H-terminated Si(100)-(2×1), one H per dimer atom, etch step F2(g) → F (on a further Si) + F (on its neighbour Si), with the surface's Si-Si and Si-Si parted, and Si-Si formed (the first reaction of F2 near the Si-Si back bond of (*Si)2(*SiH)SiH), 1.18 nm² cell by r2SCAN+rVV10 (remark: not checked against measurements) -> ΔE from the separated reactants to the product -6.03 eV
surface dissociation step CH$_{3}$NCH* + * → CH$_{3}$NC* + H* on Al/Ru-terminated RuAl(110) by r2SCAN+rVV10//rev-vdW-DF2 (remark: not checked against measurements; the slab's lower magnetic state isn't used) -> reaction energy with each species adsorbed separately -0.14 eV
Ti(0001) with 0.8×10¹⁴ I/cm² on its terrace, etch step *Ti + *I → TiI(g) (the Ti is an adatom, and takes I from the terrace), 1.19 nm² cell by r2SCAN+rVV10 (remark: not checked against measurements; r2SCAN+rVV10's magnetism here may be an artefact; the open-shell product is less sure) -> ΔE$_{rxn}$ including desorption of the products 4.67 eV, E$_{des}$(product) 4.78 eV
surface reaction TaBr(a) → Ta(a) + Br(a) over Al-terminated Al$_{3}$Ta(110) precovered by Ta at 17.9 per nm², 1.4 nm² cell by r2SCAN+rVV10//rev-vdW-DF2 (remark: this method puts whole depositions too far uphill) -> reaction energy with each species adsorbed separately -0.22 eV